Computed values

C₇H₅N₃O in #14 by r2SCAN+rVV10 → electron density-of-states effective mass 2.1 mₑ, conduction band effective density of states Nc at 300 K 7.8e+19 cm⁻³, energy separation between the two lowest conduction bands 0.00 eV, hole effective mass 4.7 mₑ, hole density-of-states effective mass 5.3 mₑ, VB effective density of states at 300 K 3e+20 cm⁻³